otherwise H-saturated Si(110), reaction SiHCl3(g) → SiCl3* + H* (dissociative adsorption) at two top atoms that surface each other across a trough (bare Si and bare Si), surface cell area 1.25 nm²
functional: transition-state theory on rev-vdW-DF2//r²SCAN+rVV10
remark: r2SCAN+rVV10 missed its lab check on barriers
log10 k_ads→TS (k in s⁻¹) at 800 °C: 12.4

Cl_N in the TiN(001)/a-HfO2/TiN(001) stack with 5.2 excess O per nm², site in the electrode's interface layer (interface 1), CN(Hf) = 1, CN(Ti) = 5, 8.6×10¹³ cm⁻²
functional: LAK
remark: one site in one model; includes another atom's leaving its site
net Bader charge of the Cl atom: -0.77 e

amorphous InGaZnO4 quenched at 270 K/ps, O atom (bonded to 1 In, 2 Ga and 1 Zn; 3.40 Å from the defect) at interstitial H (charge -1; as H on metal; nearest metals Ga at 1.7 Å, Zn at 1.8 Å, Zn at 2.6 Å, In at 3.0 Å and Ga at 3.1 Å)
functional: LAK on r²SCAN geometries
remark: such values missed their lab check; a learned potential made the glass; usually not the lowest form at this charge
¹⁷O quadrupole coupling constant (C_Q): 0.88 MHz

gas-phase reaction Ru(EtCp)Me(CO)2 + NH3 → Ru(EtCp)(NH2)(CO)2 + CH4
functional: transition-state theory on r²SCAN-D4//PBE0-D3(BJ)
remark: not checked against measurements; the barrier from the reactants' complex may be much higher
log10 of the pseudo-first-order rate constant in s⁻¹ at 100 Pa of co-reactant and 200 °C: -19.7
log10 of the pseudo-first-order rate constant in s⁻¹ at 100 Pa of co-reactant and 300 °C: -15.8
log10 of the pseudo-first-order rate constant in s⁻¹ at 100 Pa of co-reactant and 400 °C: -13.0

a-Al2O3 with a surface OH coverage of 7.2 per nm², reaction O-[C3H9Si]* + MoOF4 → O-MoOF3* + [C3H9Si]F at a full inhibitor layer of (dimethylamino)trimethylsilane (bound by SiMe3(NMe2) + H* → SiC3H9* + C2H7N; 2.7 per nm²), 1.11 nm² surface unit cell
functional: optB88-vdW//r²SCAN+rVV10
remark: not checked against measurements; one patch of a glass that a learned potential made; the slab has a lower form
final-state energy with products adsorbed, relative to reactants at infinite separation: -1.33 eV
ΔE, separated reactants → separated products: -0.86 eV

fcc Cu Σ5(001) twist GB with Zn solute, substitutional solute on the Cu site, 1.56 atoms nm⁻²
functional: r²SCAN + Landauer transport
remark: this method missed its lab check on pure metals' clean boundaries; may not be converged
ΔRA relative to the clean boundary: 0 fΩ m²
AR: 0.158 fΩ m²
mean electron reflectivity: 14.9 %
Landauer–Büttiker conductance per unit area: 0.9418 ×10¹⁵ S/m²

N on O's site in amorphous In-Zn oxide (In:Zn = 1:3), at an O site originally bonded to Zn at 1.96 Å, Zn at 1.96 Å, Zn at 2.00 Å, Zn at 2.05 Å
functional: HSE06 (relaxed in HSE06)
remark: a learned potential made the glass; not checked against measurements, and a related check on crystals missed; one site in one model
charge-state transition level (+1/0) under the CBM: 1.14 eV
charge-state transition level (0/−1) under the CBM: 0.82 eV
charge-state transition level (+1/−1) referenced to the VBM: 1.19 eV
charge-state transition level (+1/0) referenced to the VBM: 1.04 eV
charge-state transition level (0/−1) referenced to the VBM: 1.35 eV

Σ9 (114)[1-10] symmetric tilt grain boundary in diamond-cubic C
functional: PBEsol
remark: from thin grains and few k-points, so it can be tenths of an eV off; a lower structure may exist; the cell has a built-in field
energy of the highest occupied state relative to the bulk valence-band top: -0.42 eV
lowest empty level relative to the bulk CBM: -0.38 eV

MoBr on Mo(111)
functional: r²SCAN+rVV10//rev-vdW-DF2
remark: the same calculation in rev-vdW-DF2 missed its lab check
formation energy E_f with respect to solid molybdenum and gaseous HBr and H2: -2.40 eV

interstitial O in amorphous Ga-Zn oxide (Ga:Zn = 5:1), at a site where it rests at charge 0 as a peroxide ion, with O bonded to Ga at 1.94 Å, Ga at 2.03 Å, and O bonded to Ga at 1.91 Å, Ga at 2.08 Å, Fermi level at the conduction band minimum, against ½O2
functional: HISS
remark: a learned potential made the glass; not checked against measurements, and a related check on crystals missed; one site in one model
energy required to form the defect in charge state 0: 1.15 eV
energy required to form the defect in charge state -2: -3.33 eV

monoclinic hafnia, carbon–hydrogen defect pair (C_{O}–H_{i}), charge -1, on the O site with 4 Hf at 2.14 to 2.25 Å, atom: O with 4 Hf at 2.12 to 2.33 Å and 1 C at 2.65 Å, 2.6 Å from the defect
functional: PBEsol ΔSCF on r²SCAN geometries
remark: such values missed their lab check
oxygen 1s core-electron binding energy minus its value at the same site in the defect-free lattice: -0.43 eV
O 1s BE shift referenced to the mean over O sites in the pristine host: -0.19 eV

the reaction Ru(cymene)(chd)(g) + 16 (CH3)2NNH2(g) → Ru(s) + 16 CH3NCH2(g) + 16 HCN(g) + 27 H2(g), chd: 1,3-cyclohexadiene, cymene: p-cymene
functional: optB88-vdW//rev-vdW-DF2
remark: this method missed its lab check, putting depositions too far uphill
electronic energy of reaction: 28.46 eV
ΔG at 200 °C with each gas at 1 bar: -8.76 eV
ΔG at 300 °C with each gas at 1 bar: -14.87 eV
ΔG at 400 °C with each gas at 1 bar: -21.07 eV